HSE06 predicts that a Te substitutional complexed with a Pt substitutional in diamond cubic Si in Fd-3m, no. 227 (charge +1, spin 1/2, about Cs symmetry, nucleus: Pt with 3 Si at 2.32 to 2.33 Å and 1 Te at 2.59 Å, part of the defect and with the most spin) (remark: transition-metal guests' couplings missed their lab check; the orbital term is left out, and may be large) has an axial component (A∥ − A_iso)/2 of the ¹⁹⁵Pt hyperfine tensor of 298 MHz.

r2SCAN on HSE06 geometries gives Pt on Al's site in wurtzite AlN in P63mc (charge -1, spin 1, about Cs symmetry, nucleus: Pt with 4 N at 2.11 to 2.17 Å, part of the defect and with the most spin) (remark: transition-metal guests' couplings missed their lab check; the orbital term is left out, and may be large; in a test radical the isotropic part was over 25% off the all-electron value) an axial component (A∥ − A_iso)/2 of the ¹⁹⁵Pt hyperfine tensor of -85.8 MHz.